{"formula": "tetragonal Ag1 K2", "sg": "I4/mcm", "xc": "DFT-r2SCAN", "average volume per atom [Å³/atom]": 40.5}
{"formula": "CaRh2O4", "sg": "Pnma", "xc": "DFT-HSE06", "calculated direct band gap [eV]": 2.77, "calculated band gap with SOC [eV]": 2.76}
{"formula": "monoclinic Al1 Br3 Cl2 Se1 Te1 Y2", "sg": "C2/c", "xc": "DFT-r2SCAN", "density ρ [g/cc]": 3.51, "formation energy ΔE_cp relative to the most competing phases [meV atom⁻¹]": 28, "cohesive energy of the solid [eV/atom]": 4.22}
{"formula": "tetragonal Ga5 O18 Pd17 Th10", "sg": "I4/mmm", "xc": "DFT-r2SCAN", "density ρ [g/cc]": 10.45, "formation energy ΔE_cp relative to the most competing phases [meV atom⁻¹]": 60, "cohesive energy of the solid [eV/atom]": 6.38, "Fermi-level density of states [per eV per atom]": 0.19}
{"formula": "orthorhombic Be7 N6 Si1", "sg": "C222", "xc": "DFT-r2SCAN", "ion-clamped dielectric constant (r²SCAN)": 4.37}
{"formula": "rhombohedral Al3 B5", "sg": "R-3m", "case": "(0001) slab", "xc": "DFT-r2SCAN", "surface energy γ [J m-2]": 0.95}
{"formula": "tetragonal Mg2 N2 Zn1", "sg": "I4/mmm", "xc": "r2SCAN for the defects, against the other code's G0W0 band edges", "p-type pinning level above the G0W0 valence band edge [eV]": 0.31, "E_CBM(G0W0) − E_F at the n-type doping limit [eV]": -1.22}
{"formula": "rhombohedral C3 Cl2 Nb2 Ti2", "sg": "R-3m", "xc": "r2SCAN with the coupling to phonons", "r2SCAN electronic specific heat coefficient γ, including any spin-orbit correction [mJ/(mol K²)]": 15.05}